DFT results

## Mg8Ru (I4/mmm)
r2SCAN meta-GGA results
abs. cross section per particle volume (small sphere in water, 400–700 nm): 10 μm²/μm³
abs. cross section per particle volume (small sphere in water, 700–1350 nm): 3.9 μm²/μm³